DFT results

1. tetragonal SrAg5Cd (No. 119), in the unit cell of SrAg5In: SCAN density of states within about 0.2 eV of the Fermi energy 0.383 states/eV per atom
2. cubic Rb3AlH6 (No. 225): r²SCAN conduction-band effective mass 0.38 mₑ
3. rhombohedral ordered Cd0.75Zn0.25S0.75Te0.25 (No. 160): vdW-DF conduction-band effective mass 0.10 mₑ
4. orthorhombic SrNiRuSiGe (No. 20): LDA density of states within about 0.4 eV of the Fermi energy 0.460 states/eV per atom
5. orthorhombic VTaP2 (No. 44): PBEsol lowest optical-branch frequency at the BZ center (negative for an imaginary mode) 180.7 1/cm
6. tetragonal SrIrCoB2 (No. 119): RPA@r2SCAN ΔHf -0.38 eV per atom
7. Ba2Ag3In (Cm): PBEsol theoretical band gap 0.00 eV
8. hexagonal ZrPtGa (No. 194): r²SCAN (remark: without LO-TO splitting) top zone-centre optical mode 257 1/cm
9. monoclinic Ca6S5Se (No. 12), -1% [100] uniaxial strain: LDA strain energy 0.682 meV/atom, axial stress under uniaxial loading (tensile positive) -0.984 GPa
10. monoclinic FeCoSn3Si (No. 5): PBEsol crystal density 8.423 g/cm3, average distance from each atom to its closest neighbor 2.606 angstrom, cell length a 5.266 angstrom, unit-cell edge length b 8.743 angstrom, unit-cell edge length c 5.002 angstrom, β angle of the conventional unit cell 121.3 deg
11. hexagonal MoRu2Ni (No. 187), at a pressure of 6 GPa: vdW-DF-cx density of states within about 0.2 eV of the Fermi energy 1.296 states/eV per atom, mean Fermi velocity ⟨vF⟩ 3.144 10⁵ m/s
12. tetragonal In2SnPb (No. 119), +2% [010] uniaxial strain: LDA density of states within about 0.2 eV of the Fermi energy 0.503 states/eV per atom, axial stress under uniaxial loading (tensile positive) 0.281 GPa
13. tetragonal BaZnSiGe2 (No. 107): LAK (remark: doubtful: it includes the strain energy of another functional's geometry) ΔHf -0.18 eV per atom
14. tetragonal ordered Mg0.5Hg0.5BeTe2 (No. 111): LDA hole effective mass (harmonic mean over directions) 0.209 mₑ
15. tetragonal TaRu5 (No. 123): r2SCAN+SOC density of states within about 0.2 eV of the Fermi energy 0.947 states/eV per atom
16. tetragonal PbTiO3 (P4mm), +3% shear strain between [110] and [001]: r²SCAN (remark: without LO-TO splitting) top zone-centre optical mode 741 1/cm [lab value: unstrained PbTiO3 (tetragonal, P4mm): highest zone-centre phonon 794 cm⁻¹ (single crystal, A1(LO3) mode, Raman)]